First-principles data

RuO4 adsorbed on Si(100)-(2×1) with one OH and one H per dimer, all OH on the same side of the row (coverage 0.85 per nm², reacted: split into RuO2 (on Si) and 2 × O (on Si), 2 Ru-O bonds opened) was studied in rev-vdW-DF2//r2SCAN+rVV10 (remark: not checked against measurements; other products may be lower), where its reactive adsorption energy from the gas (negative if exothermic) equals -6.75 eV.

The etch step (*O)3SiCl + Cl2(g) → (*O)2SiCl2 + *OCl (Cl2 breaking the Si-O back bond) on amorphous SiO2 with 4.1 OH per nm² (at the Si that starts bonded to O at 1.61, O at 1.63, O at 1.64 and Cl at 2.01 Å, whose 1.64 Å bond breaks, 1.45 nm² cell) was studied in r2SCAN+rVV10 (remark: one patch of a glass that a learned potential made; one site of one small amorphous model; the surface is metastable, as it has a lower form), where its zero-point correction to the activation barrier (from the adsorbed state) equals -0.02 eV, its zero-point correction to the transition-state energy (relative to the separated reactants) equals -0.01 eV, its zero-point correction to the adsorption energy before reaction equals 0.01 eV and its zero-point correction to the reaction energy (from the separated reactants to the product) equals 0.00 eV.

The reaction [C2H3O2]* + MoCp2H2 → H* + [C2H3O2]MoH(C5H5)2* (MoCp2H2 = bis(cyclopentadienyl)dihydridomolybdenum) at a full inhibitor layer of acetic acid (bound by AcOH + OH* → C2H3O2* + H2O; 5.4 per nm²), less one molecule per cell, on amorphous Al2O3 with 7.2 OH/nm² (supercell area of 1.11 nm²) was studied in rev-vdW-DF2//r2SCAN+rVV10 (remark: not checked against measurements; from a constrained structure, not a true saddle; one patch of a glass that a learned potential made; the reference layer relaxed to a lower form; the slab has a lower form), where its transition-state energy (relative to the separated reactants) equals 1.46 eV and its activation barrier (from the adsorbed state) equals 2.13 eV.

the gas-phase reaction B(SiMe3)Cl2 → BCl2 + SiMe3 was studied in a collision-limit estimate on PBE0-D3(BJ) (remark: not checked against measurements), where its log10 of an upper bound on the high-pressure rate constant in s⁻¹ (200 °C) equals -21.2, its log10 of an upper bound on the high-pressure rate constant in s⁻¹ (300 °C) equals -14.3 and its log10 of an upper bound on the high-pressure rate constant in s⁻¹ (400 °C) equals -9.4.

the gas-phase reaction In(OiPr) → In + OiPr was studied in ωB97M-V//PBE0-D3(BJ) (remark: not checked against measurements; spin-orbit coupling is treated only roughly), where its bond dissociation enthalpy at 298 K equals 334.7 kJ/mol, its Gibbs energy of reaction at 298 K and 1 bar equals 301 kJ/mol, its Gibbs energy of reaction at 500 K and 1 bar equals 276 kJ/mol and its Gibbs energy of reaction at 700 K and 1 bar equals 250 kJ/mol.

The reaction BuPO3H2 → O2P(OH)Bu* + H* (by O-H scission; BuPO3H2 = butylphosphonic acid) on a-WO3 surface (4.1 OH nm⁻²) representing the native oxide of tungsten (1.46 nm² periodic slab, gas held at 10 Pa) was studied in transition-state theory on ωB97M-V//r2SCAN+rVV10 (remark: r2SCAN+rVV10 missed its lab check on sticking probabilities; a lower path may exist; one patch of a glass that a learned potential made; with estimated vibrations), where its log10 of the rate constant of the reaction from the adsorbed state in s⁻¹ (250 °C) equals 6.8.

L12 LuPt3 (space group Pm-3m) (r2SCAN structure) was studied in r²SCAN, where its mean Fermi velocity equals 5.33 ×10⁵ m/s.

the gas-phase reaction [W(OH)5]2 → 2 W(OH)5 was studied in a collision-limit estimate on PBE0-D3(BJ) (remark: not checked against measurements; a ground state's spin is unsure; at the collision or kT/h limit), where its log10 of an upper bound on the high-pressure rate constant in s⁻¹ (400 °C) equals 13.1.

Within PBE0-D3(BJ)//ωB97X-D3(BJ), the gas-phase dissociation AsH(SiH3) → As(SiH3) + H (remark: not checked against measurements) is found to have a bond dissociation energy at 0 K of 2.86 eV.

an isolated pair of neutral C and Au atoms (lowest electronic state found, relative to the separate atoms) was studied in scalar-relativistic r2SCAN (remark: not checked against measurements), where its interaction energy (1.1 Å apart) equals 25.64 eV, its interaction energy (1.2 Å apart) equals 13.61 eV, its interaction energy (1.3 Å apart) equals 6.215 eV, its interaction energy (1.4 Å apart) equals 1.722 eV, its interaction energy (1.5 Å apart) equals -0.922 eV and its interaction energy (1.6 Å apart) equals -2.388 eV.

the gas-phase reaction GeEtCl3 → GeCl3 + Et was studied in PBE0-D3(BJ), where its bond dissociation enthalpy at 298 K equals 306.0 kJ/mol and its reaction entropy at 298 K and 1 bar equals 189 J/(mol K).

An In atom (with a share of the trapped electrons; neighbours O at 2.13, 2.23 and 2.30 Å; nearest metal Zn at 2.82 Å; 4.48 Å from the defect) at interstitial H (charge -1; as a hydroxyl; nearest metals Zn at 2.3 Å, Zn at 2.4 Å, Ga at 3.0 Å, In at 3.0 Å and Zn at 3.0 Å) in a-InGaZnO4 (low density, 5.53 g/cc) was studied in HSE06 on r2SCAN geometries (remark: such values missed their lab check, which had only other elements; a learned potential made the glass; metals trap two of the electrons, and in HSE06 such forms are almost never as stable as charge +1; includes a lasting rearrangement of the glass; the sign means little, as η is near 1), where its quadrupole coupling C_Q of ¹¹⁵In equals -333 MHz and its field-gradient asymmetry η equals 0.92.

Within RPBE on r2SCAN+rVV10 geometries, Zn (single atom) / free-standing pristine 1L 1T-SnS2 (remark: not checked against measurements; may not be converged) is found to have a barrier to pass through the sheet from where it lands of 3.25 eV.

Within r²SCAN, HfO2 (polar orthorhombic Pca2₁) doped with Be on 3.12% of the cation sublattice and charge-balanced by vacancies on 1.56% of O sites (fully relaxed, one Hf31BeO63 SQS, uniform shift-across (SA) switching path through Pbcm, O passing through the cation planes) (remark: the same calculation in r2SCAN+rVV10 missed its lab check; real films switch at far lower fields) is found to have an intrinsic coercive field from the path's steepest slope (forward) of 25.7 MV/cm and an intrinsic coercive field from the path's steepest slope (backward) of 18.3 MV/cm.

Within optB88-vdW//rev-vdW-DF2, the surface reaction CH3CCC(CH3)O_ads → CH3CCCCH3_ads + O_ads on RhAl(110), Al/Rh termination (remark: not checked against measurements) is found to have a reaction energy (each species adsorbed separately) of 0.08 eV.

Within r2SCAN+rVV10//rev-vdW-DF2, SiI2CH3 on the Si-terminated (111) surface of C54-phase TiSi2 (remark: the same calculation in rev-vdW-DF2 missed its lab check) is found to have a formation energy (against CH4(g), SiH4(g), HI(g) and H2(g)) of -2.29 eV.